First-principles data

Crystal & Symmetry & System & experimental value & Functional & Remark & Result \\
\hline
RaAl3Si & P4/nmm & - & - & DFT (r2SCAN) & - & formation enthalpy -0.18 eV per atom \\
Hf3NiPt2 & C2/c & - & - & DFT (r2SCAN) & - & shear elastic modulus 55 GPa; tensile modulus 150 GPa \\
Ba3O2Te & Cmcm & - & - & r2SCAN+rVV10 & - & V/N 29.5 Å³/atom \\
Y5Co3 & Cmcm & - & - & a learned potential, on a structure that the potential relaxed and DFT didn't & - & equilibrium volume V0 from ML force field relaxation only (no DFT relaxation) 22.85 Å³/atom; E_f (MLIP energy and geometry, not DFT-relaxed) -0.155 eV per atom; machine-learned force field energy above the hull of competing phases (MLFF-optimised geometry, not optimised by DFT) 12 meV/atom \\
palladium ditelluride & P-3m1 & (0001) surface plane & - & r2SCAN+D4 & - & surface energy σ 0.32 J m⁻² \\
Mg3Ni4MnO8 & I4/mmm & - & - & r2SCAN+U & - & formation enthalpy -2.00 eV per atom \\
Ta2FeOsAl2 & P21/m & (110) surface plane & - & DFT (r2SCAN) & - & surface energy σ 2.68 J m⁻² \\
CoRuPd & R-3m & (0001) surface plane & - & DFT (r2SCAN) & - & r2SCAN molecular adsorption energy of H2O -0.30 eV \\
scandium monosilicate & C2/c & (001) surface plane & - & DFT (r2SCAN) & - & surface energy σ 1.40 J m⁻² \\
Hg2ScIn3Sn2S12 & Imm2 & - & - & hybrid DFT (HSE06) & - & theoretical minimum direct band gap 1.93 eV \\
Ba3AlHO4 & I4/mcm & - & - & r2SCAN+rVV10 & - & magnetic moment 0.00 Bohr magnetons per atom \\
Ti3Fe5Ge2 & R-3m & (10-17) surface plane, treated as non-magnetic & - & DFT (r2SCAN) & - & surface energy σ 2.92 J m⁻² \\
Ni(NO3)2 & Pa-3 & - & - & r2SCAN+U & the magnetic order is undecided & magnetic moment 0.22 Bohr magnetons per atom \\
Li3Zn2Be2Al3S10 & I-42d & - & - & DFT (r2SCAN) & - & m*_DOS,e 0.42 m₀; m*_DOS,h 1.65 m₀; smallest vertical gap to the next band up among states near the conduction band edge 0.00 eV; lightest principal electron mass 0.36 m₀; m*e along the heaviest axis 0.58 m₀; abs(Ec↑ − Ec↓) 0.00 eV \\
Li2PbS2 & P-3m1 & - & - & hybrid DFT (HSE06) & - & theoretical band gap 2.43 eV \\
IrPt3Sn4 & P-3m1 & (10-11) surface plane & - & DFT (r2SCAN) & - & surface energy σ 1.24 J m⁻² \\
Fe2Pt7 & P-31m & - & - & DFT (r2SCAN) & - & formation enthalpy -0.22 eV per atom \\
AgCdAlTe3 & Cm & (010) surface plane & - & r2SCAN+rVV10 & - & ionisation energy 5.43 eV \\
Ba32Y16CuO48F15 & Cm & - & - & DFT (r2SCAN) & - & V/N 18.8 Å³/atom \\
Cs4Rb2C32Te9 & Pmm2 & - & - & r2SCAN+rVV10, for its lowest face & - & E_surf 0.13 J m⁻²; electron work function 3.67 eV \\
Ca7MnTaW7O32 & P1 & - & - & r2SCAN+U+rVV10 & - & V/N 12.5 Å³/atom \\
WMoTeSe3 & Cm & (010) surface plane & - & DFT (r2SCAN) & - & surface energy σ 1.17 J m⁻² \\
PdPtInPb & Cmcm & - & - & DFT-PBEsol & - & bulk modulus B0 119 GPa \\
digallium tritelluride & P42/n & - & Ga2Te3 (F-43m): cohesive energy = 3.04 eV per atom (heats of formation); Ga2Te3 (zinc blende, F-43m): density = 5.57 g/cm³ & r2SCAN+rVV10 & - & ρ 5.32 g/cm³; energy relative to competing phases 68 meV/atom; cohesive energy of the solid 3.03 eV per atom \\